DFT results

formula  space group  case  theory  remark  result
O6Pb2SbY  C2/m, No. 12  -  hybrid DFT (HSE06)  -  calculated minimum direct energy gap 3.519 eV
AsLi6Sb  P-3m1, No. 164  2/2 superlattice  PBEsol+D3  -  ΔH_f -0.69 eV per atom
ditungsten boride (W2B)  I4/mcm, No. 140  -0.75% biaxial strain parallel to (110)  PET-OMAD-S (machine-learned potential)  -  strain energy per atom 2.570 meV/atom; ⟨σ_∥⟩ (tension positive) -4.505 GPa
Ag3In2ScTe6  C2, No. 5  -  DFT (PBEsol)  -  B_0 45 GPa
K2ThCu2S4  C2/m  +1.5% biaxial strain in the (100) plane  DFT (r2SCAN)  -  lowest optical phonon frequency at Γ (imaginary shown as negative) 66.82 cm⁻¹; average ε_∞ 5.256; orientationally averaged refractive index in the long-wavelength limit 2.293
GeSi2Sn  Pmm2, No. 25  -  hybrid DFT (HSE06)  -  ΔH_f 0.11 eV per atom
NbRuSi  I4mm, No. 107  -  DFT (PBEsol)  -  Debye characteristic temperature from elastic data 482.4 K
CoHg2Ni  P4/mmm, No. 123  -  PET-OMat-S (machine-learned potential)  not the ground state  lowest optical phonon frequency at Γ (imaginary shown as negative) 80.18 cm⁻¹
TaNiCo2Cu2  Imm2  -  TM  -  net spin moment 0.28 μ_B/atom
Mg2Ge3S3Se2  R-3m  -  BLYP  -  average volume per atom 22.3 Å³/atom
HgMg2O3  P4/nmm, No. 129  -  DFT (r2SCAN)  -  average volume per atom 11.5 Å³/atom
SZr2  P-3m1, No. 164  -  DFT (r2SCAN)  -  mean density of states in a window of roughly ±0.2 eV centred on E_F 0.350 states/eV per atom; Fermi-surface average of v_F 3.906 10⁵ m/s; arithmetic mean of the Voigt and Reuss shear moduli 53.21 GPa; modulus of elasticity (Hill average) 140.1 GPa; C11 192.8 GPa; C12 79.19 GPa
Ga2Se2Te  I41md, No. 109  -4.5% biaxial strain parallel to (110)  DFT (LDA)  -  strain energy per atom 17.14 meV/atom; ⟨σ_∥⟩ (tension positive) -2.447 GPa
cubic caesium tantalate  -  -  DFT (LDA)  -  average volume per atom 13.4 Å³/atom
SSe2Sn5Te2  R3m, No. 160  -  DFT (r2SCAN)  -  calculated electronic band gap 0.27 eV
DyNaS2  R-3m, No. 166  +1% biaxial strain parallel to (11-20)  r2SCAN+SOC  -  net spin moment 1.24 μ_B/atom